Crystal & Symmetry & Method & Remark & Energy of formation [eV per atom] \\
\hline
Al5 As6 Ga1 & P31m, #157 & r²SCAN & doubtful: it includes the strain energy of another functional's geometry & -0.59 \\